formula; symmetry; system; functional; remark; result
MgAu2Ga; P63/mmc; -; LAK; not checked against measurements; "ρ₀λ product along a (constant mean free path approximation) 11.5 ×10⁻¹⁶ Ω m²; c-axis ρ₀λ figure of merit in the constant-mean-free-path approximation 25.9 ×10⁻¹⁶ Ω m²; directionally averaged resistivity–mean free path product, constant-λ approximation 14.1 ×10⁻¹⁶ Ω m²"
rhombohedral barium metatitanate; -; boron incorporated on the barium sublattice (B_Ba); DD-RSH-CAM; -; "d_min(B–O), q = +1 1.37 Å; displacement of B from the lattice site in charge state +1 1.78 Å; d_min(B–O), q = 0 1.37 Å; displacement of B from the lattice site in charge state 0 1.77 Å"
Sc_Al–Sc_Al pair at the 180° (10-10) domain wall in wurtzite AlN; -; zigzag 180° wall of IDB* type, supercell charge 0, defect coordinates (0.333, 0.667, 0), (0.333, -0.333, 0) in the cell of the non-polar parent, A = 93 Å² per defect; LDA on r2SCAN+rVV10 geometries; not checked against measurements; "domain-wall binding energy of the defect (positive = bound) 0.134 eV; absolute value of the defect energy difference between the two domains 0.000 eV"
otherwise H-terminated Ge(110); -; band of the Ge-H stretch of GeH bonded to three Ge (one mode per cell) at the reacting site before the step PH3(g) → PH2* + H* (at two bonded surface atoms (bare Ge and bare Ge)), in-plane cell area of 1.4 nm²; DFT-PBEsol; not checked against measurements; IR intensity per cell from the dynamic dipole normal to the surface 15 km/mol
gaseous PtO⁺; -; quartet, cation of: platinum monoxide; ωB97X-D3(BJ); -; "ZPE 0.051 eV; vibrational constant ωe 822 cm⁻¹"
amorphous oxide with a metal composition of In:Ga:Zn = 1:1:2; -; "Zn atom (neighbours O at 1.93, 1.94, 1.97 and 2.07 Å; nearest metal Zn at 2.87 Å; 2.25 Å from the defect) at interstitial H (charge +1; as a hydroxyl; nearest metals Zn at 2.2 Å, Zn at 2.5 Å, Zn at 2.5 Å, In at 2.7 Å and Zn at 3.1 Å)"; HSE06 ΔSCF on r2SCAN geometries; "not checked against measurements; a learned potential made the glass; without the cell's charged background, about 0.2 eV higher per unit of positive charge"; Zn 2p core-level binding energy shift relative to the Zn average in the defect-free film -0.14 eV
ligand-exchange intermediate for Nb(CH3)3Cl2(g) + AlH3(g) → NbH(CH3)3Cl(g) + AlH2Cl(g); -; spin multiplicity 1, containing both the breaking and the forming bonds; PBE0-D3(BJ)//ωB97X-D3(BJ); not checked against measurements; ΔH_298 with respect to the isolated reactants -108.6 kJ/mol
gas-phase reaction Hf(CH3O)3Cp + SiH(NH2)3 → HfH(CH3O)3 + Si(NH2)3(cyclo[CHCHCHCHCH]); -; "second reactant: a molecular model of a hydride on nitride; surface modeled: silicon nitride"; transition-state theory with Eckart tunneling on r2SCAN-D4//ωB97X-D3(BJ); "not checked against measurements; another of the model's groups binds in the highest saddle, which may lie too low"; "log₁₀ of the rate coefficient in cm³ molecule⁻¹ s⁻¹ at 100 °C in the high-pressure limit -30.0; log₁₀ of the rate coefficient in cm³ molecule⁻¹ s⁻¹ at 200 °C in the high-pressure limit -27.2; log₁₀ of the rate coefficient in cm³ molecule⁻¹ s⁻¹ at 300 °C in the high-pressure limit -25.3; log₁₀ of the rate coefficient in cm³ molecule⁻¹ s⁻¹ at 400 °C in the high-pressure limit -24.0"
gas-phase reaction TiCl3(NHEt) → TiHCl3 + HN=CHMe; -; -; r2SCAN-D4//PBE0-D3(BJ); not checked against measurements; 298 K reaction enthalpy 231.3 kJ/mol
C; Fd-3m; Al on C's site, charge +1, spin 1, about C3v symmetry, nucleus: Al with 4 C at 1.76 to 1.81 Å, part of the defect, 1.81 Å from the atom with the most spin; PBEsol on HSE06 geometries; probably depends on the cell's size; "²⁷Al quadrupolar coupling constant -15.2 MHz; integrated spin magnetization in the atom's Voronoi volume 0.091 electrons"
t-phase HfO2 (P42/nmc) with 12.5% La (cation-site basis) and 3.12% compensating O vacancies (O-site basis); -; 0% biaxial strain relative to the polar phase's (111) plane, lowest-energy orientation for this phase, one Hf28La4O62 SQS cell; r2SCAN+rVV10; "not checked against measurements; the tetragonal cell is distorted, and is tetragonal only on average; nearer to cubic than to tetragonal"; average ion-clamped dielectric constant ε∞ 4.68
Ir(111) surface carrying 23.6 adsorbed fluorine atoms per nm², with no termination before adsorption; -; reaction HF(g) → F(surface) + 1/2 H2(g), surface area of 0.76 nm² per cell; rev-vdW-DF2//r2SCAN+rVV10; "r2SCAN+rVV10 missed its lab check; a rebuilt layer, which a real surface needn't reach"; average reaction energy from zero to this coverage 0.62 eV
alpha-aluminum(III) oxide; -; fluorine–vacancy complex (F_O–v_O), at the global minimum of its migration energy profile; DFT-PBEsol; "a rival form or path lies close; not checked against measurements"; "V_rel (q = +1, EF = VBM) -0.2 Å^3; relaxation volume in charge state +1 with the Fermi level at the conduction band minimum 8.0 Å^3"
adsorbed MoOCl4 on Si-terminated tetragonal MoSi2(112); -; -; detailed balance with unit sticking on rev-vdW-DF2; "this method missed its lab check on binding energies; the surface itself rearranges"; "log10(kd/s⁻¹) for desorption at 200 °C -13.0; log10(kd/s⁻¹) for desorption at 300 °C -7.8; log10(kd/s⁻¹) for desorption at 400 °C -4.2"
OH-terminated amorphous Ta2O5 (4.7 OH nm⁻²); -; "reaction O-[C4H12NSi]* + MoCl5 → O-MoCl4* + [C4H12NSi]Cl at a full inhibitor layer of bis(dimethylamino)dimethylsilane (bound by SiMe2(NMe2)2 + H* → SiC4H12N* + C2H7N; 3.1 per nm²), less one molecule per cell,, A = 1.27 nm² per cell"; optB88-vdW//r2SCAN+rVV10; "not checked against measurements; an unconfirmed saddle; one patch of a glass that a learned potential made; other bonds change too; the adsorbed precursor is ionized, so this holds only at about one per cell; the slab has a lower form"; surface reaction barrier starting from the adsorbed state 1.61 eV
monoclinic diarsenic triselenide; -; hafnium incorporated on the arsenic sublattice (Hf_As), 4e Wyckoff site, 3 Se neighbours, mean distance 2.42 Å; r2SCAN+rVV10 with HSE06 band edges; "spin-orbit coupling matters here, and is left out; less sure for a partly filled d or f shell; a charge may not be stable; this method missed its lab check"; "E(2-/3-) - E_VBM 1.76 eV; E_CBM - E(2-/3-) 0.24 eV"